Within PBEsol, the neutral point defect Al_{Ti} (next to 2 Al, 3 As, 6 Pt and 4 Ti) in orthorhombic Ti2Pt2AlAs (Pmn21) (24-atom cell) (remark: doubtful: the average over energy may be far from the value at the Fermi level itself, and can even change the other way) is found to have a mean density of states in a window of roughly ±0.4 eV centred on EF of 0.576 states/eV per atom.

orthorhombic TiWSi4 (F222) was studied in PBE, where its mean density of states in a window of roughly ±0.4 eV centred on EF equals 0.342 states/eV per atom.